Computed values

Hf4Rh3Zn (I4/mmm), (100) surface plane, 11.6 Å thin film
functional: r²SCAN
remark: doubtful: the cells may differ in a second way, such as a distortion that only some of them made, so their differences needn't come from the stated change
work function Φ: 4.1 eV

Au3Sn2Bi (P2_1/m), (100) surface plane, 14.4 Å thin film
functional: TM
work function Φ: 4.2 eV

ZrTiGe (I4/mmm), (001) surface, 7.4 Å film
functional: optB88-vdW
work function Φ: 2.9 eV

Nb2CSb (R-3m), (11-20) surface plane, 9.8 Å thin film
functional: PBEsol
work function Φ: 4.0 eV

Mg2PtPd3 (Cmmm), (100) surface plane, 4.0 Å thin film
functional: PBEsol
work function Φ: 4.5 eV

LaAg4Al2, film, in (100) orientation,, ~10 Å thick, indexed on the ordered crystal's axes
functional: HSE06
work function Φ: 3.7 eV

ThIrSi3 (I4mm), (100) surface plane, 4.2 Å thin film
functional: HSE06
work function Φ: 4.5 eV

Zr3FeCu (C2/m), (100) surface, 3.9 Å film
functional: HSE06
work function Φ: 2.9 eV

TaRu2In (Fm-3m), (110) surface plane, 4.5 Å thin film
functional: r²SCAN
work function Φ: 4.6 eV

Sc2BiTe (R-3m), (11-20) surface plane, 4.2 Å thin film
functional: LDA
work function Φ: 3.9 eV

Sc3CoIn (P6_3/mmc), (10-10) surface plane, 11.8 Å thin film
functional: r²SCAN
work function Φ: 3.4 eV

Pt2Cu, (0001) film, about 13 Å thick, with Ni for the outermost Pt
functional: r²SCAN
work function Φ: 5.0 eV

Sr3Al2Ge2 (Immm), (010) surface plane, 4.8 Å thin film
functional: PBEsol
work function Φ: 2.5 eV

MgPdAu6 (I4/mmm), (100) surface plane, 4.0 Å thin film
functional: r²SCAN
work function Φ: 5.0 eV

YPtSn (P-62m), (10-10) surface plane, 19.3 Å thin film
functional: SOGGA
work function Φ: 3.3 eV

SrIrO4 (C2/c), (001) surface plane, 10.2 Å thin film
functional: PBEsol
work function Φ: 5.2 eV

TaW3Mo8 (Immm), (001) surface plane, 9.4 Å thin film
functional: r²SCAN
work function Φ: 4.0 eV

CoAsS (Pmn21), (010) surface, 9.1 Å film
functional: vdW-DF2
work function Φ: 4.6 eV

Ti4N3 (I4/mmm), (100) surface plane, 10.4 Å thin film
functional: r²SCAN
work function Φ: 3.0 eV

Zr4PtGa (I422), (100) surface, 6.7 Å film
functional: rev-vdW-DF2
work function Φ: 3.6 eV

Ta2MoSi2 (P4/mbm), (100) surface plane, 13.1 Å thin film
functional: r²SCAN+SOC
work function Φ: 4.5 eV

GdNi4As2 (P4_2/mnm), (001) surface plane, 9.3 Å thin film
functional: HSE06
remark: doubtful
work function Φ: 4.0 eV

Nb3PdS6 (R-3), (11-20) surface plane, 11.6 Å thin film
functional: HSE12s
work function Φ: 5.4 eV

CaPt2AlGe (P4/nmm), (100) surface plane, 6.1 Å thin film
functional: PBEsol
work function Φ: 4.0 eV